formula & space group & system & theory & remark & result \\
\hline
TiSi & Cmmm & - & TPSS & - & DOS near E$_F$ (about ±0.4 eV) 0.597 states/eV per atom \\
Ti2CN & P4/mmm & Sn substituting for Ti (next to 4 C and 2 N), 1 in 16 & DFT-PBE & - & DOS near E$_F$ (about ±0.4 eV) 0.311 states/eV per atom \\
HfNbCrN3 & P3m1 & O substituting for N (next to 3 Hf and 3 Nb), 1 in 12 & DFT-PBEsol & doubtful: the cells may differ in a second way, such as a distortion that only some of them made, so their differences needn't come from the stated change & DOS near E$_F$ (about ±0.4 eV) 0.372 states/eV per atom; spin polarization near E$_F$ -4.73 %; total magnetic moment per cell 8.81 Bohr magnetons; largest atomic spin magnetic moment 2.384 Bohr magnetons \\
orthorhombic NbTi$_3$C$_4$ & Pmmm, No. 47 & B dopant on a C site (site 2 of 3), 6.25% B doping & DFT-PBEsol & - & DOS near E$_F$ (about ±0.4 eV) 0.246 states/eV per atom \\
WReO6 & Pmma & - & DFT (r2SCAN) & - & DOS near E$_F$ (about ±0.4 eV) 0.140 states/eV per atom \\
tetragonal Sr$_2$Cu$_6$P$_5$ & I4/mmm, No. 139 & - & DFT (r2SCAN) & - & DOS near E$_F$ (about ±0.4 eV) 0.199 states/eV per atom \\
PbGe7 & Pmm2 & neutral Li interstitial, 32-atom cell & DFT (r2SCAN) & - & DOS near E$_F$ (about ±0.4 eV) 0.130 states/eV per atom \\
MnP-type PtGe & Pnma, No. 62 & - & DFT-PBE & - & DOS near E$_F$ (about ±0.4 eV) 0.288 states/eV per atom \\
AgCuNiAl & F-43m & Pb substituting for Al, 1 in 8 & DFT-PBE & - & DOS near E$_F$ (about ±0.4 eV) 0.414 states/eV per atom \\
orthorhombic FeNiB & Amm2, No. 38 & Cu dopant on a Ni site (site 2 of 3), substitution level 1/8 & DFT-PBE & - & DOS near E$_F$ (about ±0.4 eV) 0.799 states/eV per atom; spin polarization near E$_F$ -32.32 %; total magnetic moment per cell 15.55 Bohr magnetons; largest atomic spin magnetic moment 2.085 Bohr magnetons \\
orthorhombic MoReS$_2$Te$_2$ & Imm2, No. 44 & - & DFT-PBEsol & - & DOS near E$_F$ (about ±0.4 eV) 0.427 states/eV per atom \\
hexagonal ZrSSe & P$\bar{6}$m2, No. 187 & I dopant on a Se site, substitution level 1/8 & PBE+D3(BJ) & - & DOS near E$_F$ (about ±0.4 eV) 0.311 states/eV per atom \\